| compound | space group | method | density of states N(E) averaged over approximately EF ± 0.4 eV [states/eV per atom] |
|---|---|---|---|
| Ti₂Mo₂SeTe₇ | P3m1, No. 156 | rSCAN | 0.372 |